First-principles data

* lanthanum silver fluoride (LaAgF4) [P4/mmm]: r²SCAN bulk modulus 74 GPa
* Sr3Sn2O7 [Cmc21]: r²SCAN bulk modulus 137 GPa
* CoTe [P63/mmc]: r2SCAN+rVV10 bulk modulus 86 GPa
* tin niobium selenide (SnNb5Se8) [C2/m]: r²SCAN bulk modulus 72 GPa
* Sc2GeO5 [C2/c]: r²SCAN bulk modulus 129 GPa
* Cr2(PO4)(P2O7) [C2/c]: r2SCAN+U bulk modulus 91 GPa
* 2H-YCuO2 [P6_3/mmc]: r²SCAN bulk modulus 128 GPa
* magnesium mercury telluride (Mg2HgTe3) [Cc]: r²SCAN bulk modulus 38 GPa
* Sn5Se7 [C2/m]: r2SCAN+rVV10 bulk modulus 36 GPa
* bismuth palladium sulfide (BiPdS) [P2_13]: r²SCAN bulk modulus 91 GPa
* joséite-B (Bi4Te2S): r2SCAN+D4 bulk modulus 31 GPa
* ordered SiSe0.5S0.5 [P2_1/m]: r2SCAN+rVV10 bulk modulus 38 GPa
* Zr5CuSb3 [P63/mcm]: r²SCAN bulk modulus 124 GPa
* SrMg5In2 [Immm]: r²SCAN bulk modulus 37 GPa
* Ag-Al compound Ag5Al6 [C2/m]: r²SCAN bulk modulus 99 GPa
* titanium vanadium oxide (Ti2VO4) [C2/c]: r2SCAN+U bulk modulus 173 GPa
* Ag2In2TeSe3 [C2]: r2SCAN+rVV10 bulk modulus 51 GPa
* V5P2N [Pbam]: r²SCAN bulk modulus 235 GPa
* Ba2SiTe4 [P2_1/m]: r²SCAN bulk modulus 23 GPa
* ZrGeTe3 [Pnma]: r²SCAN bulk modulus 15 GPa
* Ba2CuIrO6 [I4/m]: r²SCAN bulk modulus 123 GPa
* Sc-Mg-Au compound ScMg2Au3 [P-3m1]: r²SCAN bulk modulus 100 GPa
* zinc cobalt fluoride (ZnCoF6) [R-3]: r2SCAN+U bulk modulus 44 GPa
* Pd7InAs2 [I4/mmm]: r2SCAN+rVV10 bulk modulus 162 GPa